Simulation summary

PBE0-D3(BJ)//ωB97X-D3(BJ) gives the gas-phase dissociation RuF3(OH) → RuF2(OH) + F (remark: not checked against measurements; a ground state's spin is unsure) a bond dissociation energy (BDE) at 0 K of 3.47 eV. PBE0-D3(BJ)/SMD//B3LYP-D4 with no outer waters and a literature proton hydration energy gives the aqueous protolysis reaction [Y(NH3)(H2O)7]³⁺ ⇄ [Y(NH3)(OH)(H2O)6]²⁺ + H⁺ (remark: the same calculation in ωB97M-V/SMD missed its lab check; the method's mean absolute error on like measurements is 4.1 log units) an acid dissociation exponent at 25 °C of 9.8. DD-PBE0 predicts that F on O's site in amorphous In-Zn oxide (In:Zn = 5:1) (at an O site originally bonded to Zn at 1.93 Å, In at 2.10 Å, In at 2.14 Å) (remark: a learned potential made the glass; not checked against measurements; one site in one model) has an energy of reaction of ½F2 with the oxygen vacancy of charge 0 to give a filled site of charge +1 (Fermi level at the bottom of the conduction band, negative if energetically favourable) of -5.12 eV and an energy of reaction of ½F2 with the oxygen vacancy of charge +2 to give a filled site of charge +1 (Fermi level at the bottom of the conduction band, negative if energetically favourable) of -4.23 eV. ωB97X-D3(BJ) predicts that gaseous GeCl3CH2CH3 has a net dipole moment of 2.95 D. DD-r2SCAN gives a nearest-neighbor La_{Hf}–H_{i} pair in monoclinic HfO2 (net magnetization 0 μB (q = 0), 1 μB (q = -1)) (remark: one charge is never the lowest (negative U); from an extrapolated curve; such barriers missed their lab check, and real ones can be far lower) a classical activation energy for electron capture at charge 0, from the CC diagram of 0.07 eV and a nonradiative electron capture barrier in the Marcus approximation, charge state 0 before capture of 0.07 eV. r2SCAN ΔSCF on r2SCAN+rVV10 geometries predicts that a C atom (bonded to H, 2 C and Mg; C-C 1.42 Å, C-Mg 2.31 Å; one of 4 alike) of gaseous bis(ethylcyclopentadienyl)magnesium (Mg(EtCp)2) (gas phase, single molecule) (remark: its lab check passed, but lacked some of these elements) has a C 1s CEBE (vs. vacuum, calibrated to one measured line) of 289.72 eV, a C 1s BE shift from C with 4 bonded H neighbors in CH4 vapor of -1.12 eV, an initial-state contribution to the C 1s core-level shift relative to C bonded to 4 H in gas-phase CH4 of 0.43 eV and a final-state contribution to the C 1s core-level shift relative to C bonded to 4 H in gas-phase CH4 of -1.55 eV. rev-vdW-DF2 gives the surface reaction CHCHCCCHC_ads → CHCHC_ads + CCHC_ads over Ir(211) a TS bond distance of the cleaving C–C bond of 2.09 Å, a magnitude of the TS imaginary frequency with the slab atoms held fixed of 359 1/cm, a net adsorbate charge at the transition state from Bader analysis of -0.97 e and a ZPVE correction to the forward barrier height of -0.05 eV. r2SCAN on r2SCAN+rVV10 geometries predicts that an F atom (bonded to Si of the surface) of reacted XeF2 (split into FHOXe (with OH from the slab, with no bond to the surface) and F (on Si)) on SiO2(101) (α-cristobalite, single SiOH: 4.9 nm⁻²) (surface coverage 0.61 nm⁻²) (remark: other products may be lower) has a ground-state Bader charge of F of -0.85 e, a Bader charge on F in the core-hole state, including the charge of the hole of -0.02 e and an increase in the adsorbate's Bader electron population with the core hole (an overestimate of the charge transfer) of 0.12. ωB97M-V//ωB97X-D3(BJ) predicts that the gas-phase dissociation CoCp(CO)(NH3)⁺ → Co(CO)(NH3) + Cp⁺ (remark: not checked against measurements; the double hybrid and the other functionals disagree) has a dissociation energy D_0 of 5.38 eV. RPBE gives an ordered alloy with carbon at a site fraction x = 1/8 on the arsenic sublattice of GaAs in F-43m, no. 216 (neutral Ga8As7C supercell, space group F-43m, uniaxial tension along [111], all other stress components relaxed) a true stress σ at a tensile strain of 13.8% of 8.47 GPa and a true stress σ at a tensile strain of 15% of 7.78 GPa. r2SCAN on r2SCAN+rVV10 geometries predicts that a surface Mo atom (bonded to H and 10 Mo, and to Si of the adsorbate; level with the adsorbate-free surface's top heavy atom; one of 2 alike) beside the adsorbed product of the step SiH3(NiPr2) → SiH3* + NiPr2* on Mo(110) (clean surface) (surface coverage 0.89 nm⁻²) (remark: the product may have lower forms) has a ground-state Bader charge of Mo of 0.11 e and a Bader charge on Mo in the core-hole state, including the charge of the hole of -0.37 e. r2SCAN meta-GGA predicts that a freestanding nanowire (growth direction [0001], diameter 0.65 nm) of NbSi2 in P6222, no. 180 (modeled as a periodic Nb5Si10 cell of 15 atoms) has a bond deficit of the ideal cut normalised to the bulk bond count (r_cut = 3.14 Å) of 41 % and a share of atoms with fewer nearest neighbours than in the bulk (ideal cut) of 93 %. binary-encounter-Bethe (BEB) theory on Hartree-Fock orbitals with an ωB97M-V threshold predicts that gaseous BF(OH)2 (name: fluorodihydroxyborane) (remark: not checked against measurements) has a peak electron-impact TICS of 5.66 Å² and an electron energy at which the ionization cross section peaks of 106 eV. RPBE//r2SCAN+rVV10 gives the reaction In* + F* + Hhfac(g) → In(hfac)* + HF(g) at a top In atom (originally bonded to 3 O and 3 F) on surface-fluorinated bixbyite In2O3(111) (F coverage: 3.4 atoms/nm²) (periodic surface cell, 1.78 nm² in area) (remark: not checked against measurements; a state may be metastable) a ligand-uptake reaction energy of 1.30 eV. r2SCAN with half a core hole gives an O atom (neighbours Ga at 1.81 Å (which has 4 O), Zn at 1.87 Å (4 O), In at 2.27 Å (6 O)) in amorphous 3:1:2 indium-gallium-zinc oxide (sample from quench run 3, no defects, structurally rearranged to lower energy, line broadening of 1 eV, absolute energy scale set by the measured peak of ZnO) (remark: such values missed their lab check; a learned potential made the glass) a photon energy at which the O K-edge absorption cross section first reaches 0.25 Mb of 531.84 eV, an O K-edge XAS intensity-weighted average energy (IWAE, 528–548 eV) of 539.10 eV, a 1st peak energy in O K-XANES (of 3 peaks) of 533.5 eV, an energy of the 2nd of 3 maxima in the oxygen K-edge X-ray absorption spectrum of 536.6 eV and an energy of the 3rd of 3 absorption maxima at the oxygen K edge of 543.9 eV. ωB97M-V/SMD//B3LYP-D4 predicts that the aqueous oxidation of the Si-C bond of Si(OH)3-CH3 (a cluster model of a low-k organosilicate) by peracetic acid (3 further explicit waters, etchant at 1 mol/L, multistep oxidation) (remark: this method missed its lab check; the change with temperature is unreliable; probably too high, as this functional overestimates saddles with a long O-O bond) has a maximum Gibbs energy rise from the reactants or any minimum to a later transition state at 80 °C of 172.6 kJ/mol and a log₁₀(k_TST/s⁻¹) per bond (80 °C, [etchant] = 1 M) of -12.7.